{"compound": "Pt5Se6Te4", "space_group": "#2", "system": "neutral antisite Pt on the Te sublattice (site 1 of 2), 30-site supercell", "method": "optB88-vdW", "density of states within about 0.4 eV of the Fermi level [states/eV per atom]": 0.274}
{"compound": "LiSr2RuO6", "space_group": "#14", "method": "HSE06 hybrid DFT", "density of states within about 0.4 eV of the Fermi level [states/eV per atom]": 0.024, "spin polarisation near the Fermi level [%]": 81.66, "largest spin moment on one atom [μB]": 0.546}